First-principles data

B3LYP-D4/C-PCM predicts that the third transition state in the aqueous cleavage of the Si-Si bond of SiH(SiH3)(OH)-SiH3 (a cluster model of silicon) by water (helped by NH3) (3 further explicit waters, etchant at 1 mol/L, associative path; at this point: H transfer) has a Si-Si distance (bond to the leaving group) of 3.985 Å and a magnitude of the imaginary frequency of 1060 cm-1.
B3LYP-D4/C-PCM gives the transition state in the aqueous oxidation of the Si-Si bond of Si(SiH3)2F-SiH3 (a cluster model of silicon) by H2O2 with HCl (3 further explicit waters, etchant at 1 mol/L, its parts already together, one-step oxidation; at this point: 2 Si-O bonds form, Si-Si breaks, O-O breaks and 2 H transfers) a Si-Si distance (bond to the leaving group) of 2.423 Å, a magnitude of the imaginary frequency of 480 cm-1, a Si-O distance (forming bond) of 1.846 Å and an angle between the forming bond and the bond to the leaving group of 74 degrees.
B3LYP-D4/C-PCM gives the first intermediate in the aqueous cleavage of the Si-Si bond of Si(SiH3)F2-SiH3 (a cluster model of silicon) by F⁻ (6 further explicit waters, etchant at 1 mol/L, associative path; at this point: adduct) a Si-Si distance (bond to the leaving group) of 2.411 Å, a Si-O distance (new bond) of 1.959 Å and an angle between the new bond and the bond to the leaving group of 87 degrees.
B3LYP-D4/C-PCM predicts that the third transition state in the aqueous oxidation of the Si-Si bond of SiF3-SiH2PH2 (a cluster model of phosphorus-doped silicon) by H2O2 (3 further explicit waters, etchant at 1 mol/L, multistep oxidation; at this point: Si-O forms, Si-Si breaks, O-O breaks and H transfer) has a Si-Si distance (bond to the leaving group) of 2.455 Å and a magnitude of the imaginary frequency of 408 cm-1.
B3LYP-D4/C-PCM predicts that the intermediate in the aqueous cleavage of the Si-Si bond of SiF-Si at a corner of a ten-atom cage cut from silicon and capped with H, as on a (111) face (a cluster model of silicon) by HF with H3O⁺ (3 further explicit waters, etchant at 1 mol/L, its parts already together, associative path; at this point: adduct) has a Si-Si distance (bond to the leaving group) of 2.446 Å.
B3LYP-D4/C-PCM gives the second transition state in the aqueous cleavage of the Si-Si bond of Si(SiH3)3-SiH3 (a cluster model of silicon) by OH⁻ with N(CH3)4⁺ (3 further explicit waters, etchant at 1 mol/L, its parts already together, associative path; at this point: Si-Si breaks) a Si-Si distance (bond to the leaving group) of 2.740 Å and a magnitude of the imaginary frequency of 81 cm-1.
B3LYP-D4/C-PCM predicts that the second intermediate in the aqueous cleavage of the Si-Si bond of Si(SiH3)3-SiH3 (a cluster model of silicon) by water (helped by H3PO4) (3 further explicit waters, etchant at 1 mol/L, associative path; at this point: with the bond broken and a new group on the center) has a Si-Si distance (bond to the leaving group) of 4.214 Å, a Si-O distance (new bond) of 1.694 Å and an angle between the new bond and the bond to the leaving group of 43 degrees.
B3LYP-D4/C-PCM gives the first transition state in the aqueous cleavage of the Si-Si bond of Si(SiH$_3$)$_2$(OH)-SiH$_3$ (a cluster model of silicon) by OH⁻ (4 further explicit waters, etchant at 1 mol/L, associative path; at this point: Si-O forms and H transfer) a Si-Si distance (bond to the leaving group) of 2.349 Å, a magnitude of the imaginary frequency of 783 cm-1, a Si-O distance (forming bond) of 2.718 Å and an angle between the forming bond and the bond to the leaving group of 75 degrees.
B3LYP-D4/C-PCM predicts that the third transition state in the aqueous cleavage of the Si-Si bond of SiF3-SiF3 (a cluster model of silicon) by HF2⁻ (3 further explicit waters, etchant at 1 mol/L, associative path; at this point: Si-Si breaks) has a Si-Si distance (bond to the leaving group) of 3.810 Å and a magnitude of the imaginary frequency of 44 cm-1.
B3LYP-D4/C-PCM gives TS2 of ClO⁻-mediated oxidation of the Si-Si bond in the SiH(SiH$_3$)F-SiH$_3$ cluster (silicon model) in aqueous solution (3 further explicit waters, etchant at 1 mol/L, multistep oxidation; at this point: Si-O forms, Si-Si breaks and O-Cl breaks) a Si-Si distance (bond to the leaving group) of 2.456 Å and a magnitude of the imaginary frequency of 401 cm-1.
B3LYP-D4/C-PCM predicts that the first intermediate in the aqueous cleavage of the Si-Si bond of SiH(OH)-SiH2 in the ring SiH(OH)(SiH2)5 (a cluster model of amorphous silicon) by HF2⁻ (3 further explicit waters, etchant at 1 mol/L, associative path; at this point: adduct) has a Si-Si distance (bond to the leaving group) of 2.355 Å, a Si-F distance (new bond) of 1.920 Å and an angle between the new bond and the bond to the leaving group of 87 degrees.
B3LYP-D4/C-PCM gives TS2 of HO$_2$⁻-mediated oxidation of the Si-Si bond in the Si(SiH$_3$)F$_2$-SiH$_3$ cluster (silicon model) in aqueous solution (2 further explicit waters, etchant at 1 mol/L, multistep oxidation; at this point: Si-O forms, Si-Si breaks, O-O breaks and H transfer) a Si-Si distance (bond to the leaving group) of 2.466 Å and a magnitude of the imaginary frequency of 377 cm-1.
B3LYP-D4/C-PCM gives the second intermediate of Si–Si bond scission in Si(SiH$_3$)(OH)$_2$–SiH$_3$ (Si cluster model) by aqueous HF$_2$⁻ (6 further explicit waters, etchant at 1 mol/L, associative path; at this point: with the bond broken and a new group on the center) a Si-Si distance (bond to the leaving group) of 4.153 Å, a Si-F distance (new bond) of 1.628 Å and an angle between the new bond and the bond to the leaving group of 127 degrees.
B3LYP-D4/C-PCM gives the second transition state in the aqueous cleavage of the Si-Si bond of SiH(OH)2-SiH3 (a cluster model of silicon) by water (helped by NH3) (3 further explicit waters, etchant at 1 mol/L, associative path; at this point: H transfer) a Si-Si distance (bond to the leaving group) of 2.355 Å and a magnitude of the imaginary frequency of 808 cm-1.
B3LYP-D4/C-PCM gives the third transition state in the aqueous cleavage of the Si-Si bond of Si(OH)3-Si(SiH3)(GeH3)2 (a cluster model of SiGe) by OH⁻ (3 further explicit waters, etchant at 1 mol/L, associative path; at this point: H transfer) a Si-Si distance (bond to the leaving group) of 3.906 Å and a magnitude of the imaginary frequency of 1592 cm-1.
B3LYP-D4/C-PCM predicts that the first transition structure for uncatalysed aqueous hydrolysis of the Si-Si bond of the silicon cluster model SiF$_3$-SiH$_2$F (3 further explicit waters, in pure water, associative path; at this point: Si-O forms and H transfer) has a Si-Si distance (bond to the leaving group) of 2.351 Å, a magnitude of the imaginary frequency of 168 cm-1, a Si-O distance (forming bond) of 2.305 Å and an angle between the forming bond and the bond to the leaving group of 177 degrees.
B3LYP-D4/C-PCM gives the second intermediate in the aqueous cleavage of the Si-Si bond of SiH(OSiH3)(SiH3)-SiH3 (a cluster model of silicon's native oxide) by F⁻ with NH4⁺ (3 further explicit waters, etchant at 1 mol/L, its parts already together, associative path; at this point: with the bond broken and a new group on the center) a Si-Si distance (bond to the leaving group) of 3.096 Å, a Si-F distance (new bond) of 1.667 Å and an angle between the new bond and the bond to the leaving group of 164 degrees.
B3LYP-D4/C-PCM predicts that the second transition state in the aqueous cleavage of the Si-Si bond of Si(SiH3)F2-SiH3 (a cluster model of silicon) by HF2⁻ (6 further explicit waters, etchant at 1 mol/L, associative path; at this point: Si-F forms and H transfer) has a Si-Si distance (bond to the leaving group) of 2.370 Å, a magnitude of the imaginary frequency of 119 cm-1, a Si-F distance (forming bond) of 2.327 Å and an angle between the forming bond and the bond to the leaving group of 76 degrees.
B3LYP-D4/C-PCM gives the second intermediate in the aqueous cleavage of the Si-Si bond of Si(OH)3-Si(SiH3)2GeH3 (a cluster model of SiGe) by HF (3 further explicit waters, etchant at 1 mol/L, associative path; at this point: with the bond broken and a new group on the center) a Si-Si distance (bond to the leaving group) of 4.299 Å, a Si-F distance (new bond) of 1.606 Å and an angle between the new bond and the bond to the leaving group of 125 degrees.
B3LYP-D4/C-PCM predicts that TS-2 of the water attack cleaving the Si–Si bond in Si(SiH$_3$)F$_2$-SiH$_3$, a silicon cluster model, in aqueous solution (2 further explicit waters, in pure water, associative path; at this point: Si-Si breaks and 2 H transfers) has a Si-Si distance (bond to the leaving group) of 3.422 Å and a magnitude of the imaginary frequency of 88 cm-1.
B3LYP-D4/C-PCM gives the fourth transition state in the aqueous cleavage of the Si-Si bond of Si(SiH3)F2-SiH3 (a cluster model of silicon) by F⁻ (6 further explicit waters, etchant at 1 mol/L, associative path; at this point: 2 H transfers) a Si-Si distance (bond to the leaving group) of 5.018 Å and a magnitude of the imaginary frequency of 1015 cm-1.
ωB97X-V gives the transition state of the gas-phase reaction CoCp(CO) + Si(OH)3(Si(OH)3) → Co(Si(OH)3)2Cp(CO) (triplet path, step 1 of 2; second reactant: a molecular model of an oxygen vacancy, which is an Si-Si bond; surface modeled: silica) (remark: another of the model's groups binds in the highest saddle, which may lie too low) a Si-Si distance (bond that the reaction breaks) of 2.44 Å, a Si-Si Mayer bond order (bond that the reaction breaks) of 0.68, a Co-Si distance (shorter bond that the reaction forms) of 2.56 Å, a Co-Si Mayer bond order (shorter bond that the reaction forms) of 0.28, a Co-Si distance (longer bond that the reaction forms) of 2.68 Å and a Co-Si Mayer bond order (longer bond that the reaction forms) of 0.31.
B3LYP-D4/C-PCM gives the second transition state in the aqueous cleavage of the Si-Si bond of SiF3-SiH2CH3 (a cluster model of carbon-doped silicon) by water (3 further explicit waters, in pure water, associative path; at this point: Si-O forms) a Si-Si distance (bond to the leaving group) of 2.343 Å, a magnitude of the imaginary frequency of 52 cm-1, a Si-O distance (forming bond) of 2.650 Å and an angle between the forming bond and the bond to the leaving group of 76 degrees.
B3LYP-D4/C-PCM predicts that the second transition state in the aqueous cleavage of the Si-Si bond of Si(SiH3)(OH)2-SiH3 (a cluster model of silicon) by water (2 further explicit waters, in pure water, direct path with no adduct; at this point: H transfer) has a Si-Si distance (bond to the leaving group) of 4.064 Å and a magnitude of the imaginary frequency of 942 cm-1.
B3LYP-D4/C-PCM gives the second transition state in the aqueous cleavage of the Si-Si bond of SiH2-Si on an edge of a ten-atom cage cut from silicon and capped with H, as on a (100) face (a cluster model of silicon) by water (helped by NH3) (3 further explicit waters, etchant at 1 mol/L, direct path with no adduct; at this point: H transfer) a Si-Si distance (bond to the leaving group) of 4.189 Å and a magnitude of the imaginary frequency of 1268 cm-1.